- ZrHoN2 [R-3m, rhombohedral]: PBEsol, harmonic top of the phonon spectrum by PBEsol 552 cm⁻¹, most imaginary phonon (negative, or 0 if there is none) by PBEsol 0 cm⁻¹, lowest optical phonon at Γ (negative if imaginary) by PBEsol 142 cm⁻¹